{"formula": "otherwise hydrogen-saturated 2×1 silicon (001) surface", "case": "band of the Si-Si stretch of SiH3 bonded to Si (mixed with the motion of the slab's own bonds; one mode per cell) at the reacting site after the step Si2H6(g) → SiH3* + SiH3* (at the two atoms of one dimer (bare Si and bare Ge)), computational cell 2.4 nm² in area", "xc": "DFT (PBEsol)", "remark": "not checked against measurements; the product may have lower forms", "IR intensity per cell with the field normal to the surface [km/mol]": 0.1}
{"formula": "SiO2 (amorphous, surface OH: 4.1 nm⁻²)", "case": "band of the bend of OH bonded to Si (mixed with the Si-O stretch of OH bonded to Si; the lower in wavenumber of 2 such; one mode per cell) at the reacting site before the step O-H* + O-SiCl3* → (O)2SiCl2* + HCl (earlier: SiCl4 binds at O-H and loses Cl as HCl), computational cell 1.5 nm² in area", "xc": "DFT (PBEsol)", "remark": "not checked against measurements; one small patch, and a learned potential made the glass", "IR intensity per cell with the field normal to the surface [km/mol]": 120}